DFT results

amorphous InGaZnO4 (cooled at 270 K/ps), In atom (bonded to 5 O; 3.98 Å from the defect) at an O vacancy holding one H (charge +1; as H on metal; the missing O was bonded to 2 In and 1 Zn; nearest metals Zn at 1.9 Å, In at 2.1 Å, In at 2.3 Å, Ga at 3.2 Å and Ga at 3.3 Å) by r2SCAN (remark: not checked against measurements; a learned potential made the glass; without the cell's charged background, about 0.2 eV higher per unit of positive charge; with the core hole its sign may differ) -> initial-state In 1s core-level shift (CLS) from the mean In binding energy in the defect-free film -0.10 eV, In 1s binding energy shift in the initial-state approximation, relative to the same atom without the defect 0.00 eV